r²SCAN+U run on rhombohedral O9V7 in #161 finished: shear modulus = 80 GPa, Young's modulus = 208 GPa
r2SCAN run on orthorhombic BiNb5TaW in #25 finished: shear modulus = 80 GPa, Young's modulus = 211 GPa
r²SCAN+rVV10 run on hexagonal BaBeO4Si in #173 finished: shear modulus = 62 GPa, Young's modulus = 158 GPa
r2SCAN run on GeNiZr half-Heusler finished: shear modulus = 88 GPa, Young's modulus = 221 GPa
r²SCAN+U run on olivine lithium cobalt arsenate finished: shear modulus = 48 GPa, Young's modulus = 123 GPa
r²SCAN+rVV10 run on InSbTe2 in R-3m finished: shear modulus = 25 GPa, Young's modulus = 63 GPa
r²SCAN+U run on monoclinic BaCeCl5 in #15 finished: shear modulus = 14 GPa, Young's modulus = 37 GPa
r2SCAN run on orthorhombic Al6Fe4Mg3Pd6Zn in #47 finished: shear modulus = 58 GPa, Young's modulus = 150 GPa
r2SCAN run on WMoB in P4/mbm finished: shear modulus = 163.2 GPa, Young's modulus = 419 GPa
r²SCAN+U run on hexagonal Cu2FeO7Rh3 in #194 finished: shear modulus = 55 GPa, Young's modulus = 150 GPa
r2SCAN run on Ba4CoO4S in P3m1 finished: shear modulus = 22 GPa, Young's modulus = 60 GPa
r2SCAN run on MnCo20Al2B7 in Fm-3m finished: shear modulus = 117 GPa, Young's modulus = 301 GPa
r²SCAN+rVV10 run on LiCaB3As in I4/mmm finished: shear modulus = 58 GPa, Young's modulus = 142 GPa
r²SCAN+U+rVV10 run on triclinic Al2CsNa2O46Si14V8Y in #1 finished: shear modulus = 18 GPa, Young's modulus = 43 GPa
r2SCAN run on tetragonal C2Co2LaY in #132 finished: shear modulus = 46 GPa, Young's modulus = 123 GPa
PBEsol run on MnRu3Si4 in R3 finished: shear modulus = 113 GPa, Young's modulus = 290 GPa